At the DFT (r2SCAN) level, LaBeSi (I41md, No. 109) shows a density ρ of 4.77 g/cm³, an atomization energy per atom of 4.70 eV atom⁻¹ and a DOS at the Fermi level of 0.43 per eV per atom.